formula, symmetry, functional, result
HfZr2O, Pnna, r2SCAN meta-GGA, "L* value 77; a* -2; CIELAB yellow-blue coordinate b* 3; CIE 1976 a,b chroma 3"
monoclinic Ag₃PdF₆, P2₁/c, r2SCAN shifted to the HSE06 gap, "refractive index at 589 nm approximately along c* 2.61; n (E ∥ b, λ = 589 nm) 3.10; 589 nm refractive index along an indicatrix axis inclined at 9° to a 2.93"
tetragonal BaCu₂F₈, I422, r2SCAN shifted to the HSE06 gap, refractive index extrapolated to infinite wavelength 1.57; high-frequency dielectric constant ε∞ 2.47; optical constant n at 589 nm 1.60; long-wavelength birefringence 0.130; birefringence (λ = 589 nm) 0.145; Abbe number (νd) 25
hexagonal LuYO₃, P6₃/mmc, r2SCAN+SOC, valence-band spin splitting 0.00 meV; VB spin-splitting coefficient α 0.00 eV Å; conduction-band spin splitting 0.00 meV; spin-splitting parameter α of the conduction band 0.00 eV Å